polar orthorhombic Hf0.5Zr0.5O2(111) thin film (space group Pca2_1) with iridium (111) top and bottom electrodes shorted together, 8 cation planes thick, ordered alloy, fcc Ir strained to fit the film, abrupt single-domain model, polarization counted from cubic fluorite, at the interface that the polarization points toward by r²SCAN+rVV10 (remark: not checked against measurements) => area-normalised count of contacts from film hafnium to electrode iridium 13.3 per nm², minimum distance between Hf in the film and Ir in the electrode 2.95 Å, average Hf–Ir contact length (Hf in the film, Ir in the electrode) 3.28 Å